{"compound": "gaseous TeMe(vinyl)⁻", "system": "doublet, in loosely held pieces, anion of: methyl(vinyl)tellurium", "method": "ωB97X-D3(BJ)", "remark": "the ion is at best metastable", "minimum Te-C distance [Å]": 2.097}